Computed values

Sc6Zr2N (C2/c), (010) surface, terminated by 4 Sc, with Sc2Zr2N beneath | r²SCAN | electron work function 3.21 eV
LiInMo3O8 (P3m1), N_O, 3d (0.5, 0.5, 0.32), growth limit minimizing the defect's ΔH_f | r2SCAN with HSE06 band edges | defect formation energy with E_F halfway between the VBM and CBM 1.15 eV
Y(CN2)F (P21/m), Dy on Y's site, in equilibrium with the phases into which the crystal would decompose | r2SCAN with HSE06 band edges | formation energy E_f of the defect with charge 0 for a Fermi level at the top of the valence band 0.17 eV
h-BN (P63/mmc), (V_N–B_N) defect complex | r²SCAN (remark: B_N–v_N(-1) has rearranged away from the named sites) | (−/0) CTL above the VBM 2.98 eV
ThCr2Si2-type BaCo2As2 (I4/mmm), (103) surface, Co-terminated, with As beneath | r²SCAN | surface energy σ 0.70 J/m2
CsCl-type TbZn, (100) surface, Tb-terminated, with Zn beneath and, on the other side, Zn-terminated, with Tb beneath | r²SCAN | average surface energy of the two slab faces 1.36 J/m2 | mean direction-averaged surface stress (tensile positive) 1.1 N/m
Cs2CoF6 (Fm-3m), (110) surface, ending in 2 F over Cs2CoF2 | r2SCAN+U | local magnetic moment of the topmost Co atoms 0.91 Bohr magnetons
Sc2Ru5GaSi2 (P4/mbm), single antimony impurity atom | r²SCAN (remark: it replaces Ga) | dissolution energy at saturation 0.06 eV | relaxation volume ΔV_rel 6.4 Å³ per solute atom
SrTeSe3 (Pnma), V_Te | r2SCAN+rVV10 with HSE06 band edges | (0/2+) CTL above the VBM 0.11 eV | (0/2+) CTL below the CBM 0.23 eV
PdGeF6 (R-3), (10-11) surface, terminated by half a layer of Pd, with F beneath | r²SCAN | local magnetic moment of the topmost Pd atoms 0.01 Bohr magnetons
K2Fe(SO4)F3 (Pbcn), (110) surface, ending in half a plane of O over K, from the bulk band edges | HSE06 | ionisation energy 7.32 eV
Fe7Co2 (P-3m1), V_Co (q = 0), Co-rich growth conditions | r²SCAN (remark: ends as Fe on Co's site beside a vacancy of Fe) | E_f 2.24 eV